At the DFT-PBEsol level, BaSrAlGa<sub>3</sub>O<sub>8</sub> (P3) shows a maximum zone-centre phonon frequency ω<sub>max</sub> of the modelled cell of 871.9 cm-1.
At the PET-MAD-S 1.6 (machine-learned potential) level, Ba<sub>2</sub>Au<sub>2</sub>In (Immm) shows a ΔE<sub>f</sub> of -0.74 eV per atom.